DFT results

formula & case & theory & remark & result \\
\hline
bare TiN(111), ending in Ti & surface area of 0.93 nm² per cell & r²SCAN+rVV10 & - & vacuum level relative to the Fermi level 4.57 eV \\
NH$_2$/NH-terminated amorphous Si$_3$N$_4$ (4.3 NH$_2$/nm², 4.3 NH/nm²) & reaction N-H* + Ru(EtCp)2 → N-Ru(EtCp)* + EtCpH (Ru(EtCp)2 = bis(ethylcyclopentadienyl)ruthenium) at a full inhibitor layer of dichlorodimethylsilane (bound by SiMe2Cl2 + H* → SiC2H6Cl* + HCl; 2.6 per nm²), 10 Pa gas pressure, 1.16 nm² cell & transition-state theory on HSE06-D3(BJ)//r²SCAN+rVV10 & not checked against measurements; a higher saddle may lie on the way; an unconfirmed saddle; its edge-sharing tetrahedra may be unusually reactive; one patch of a glass that a learned potential made; the slab has a lower form; with estimated vibrations & Arrhenius E$_a$ of the reaction from the adsorbed state at 250 °C 4.27 eV; log10 of the rate constant from the adsorbed state in s⁻¹ at 250 °C -28.2; log10 of the rate constant of the reverse reaction in s⁻¹ at 250 °C 10.9; log10 of the probability of reaction per gas-surface collision at 250 °C -39.0 \\